First-principles data

| Compound | Symmetry | System | Theory | Result | experimental value |
|---|---|---|---|---|---|
| Sc₃AsS₂Se₄ | #8 | - | HSEsol | calculated band-gap energy 1.44 eV | - |
| Mg-Zr-Ir-In compound MgZrIrIn | #216 | +3% biaxial strain in the (001) plane, other dimensions held | DFT-HSE06 | calculated direct gap Eg,dir 1.685 eV; E(ε) − E(0) 27.12 meV/atom; mean in-plane stress (negative in compression) 7.832 GPa | - |
| TaAsP | #129 | - | PET-OMat-S (machine-learned potential) | V/N 16.4 Å^3/atom | - |
| wurtzite BP | #186 | -2.4% uniaxial strain along [0001] | DFT-HSE06 | calculated band-gap energy 1.85 eV | unstrained BP (adamantine, F-43m): band gap = 2.0 eV (300 K) |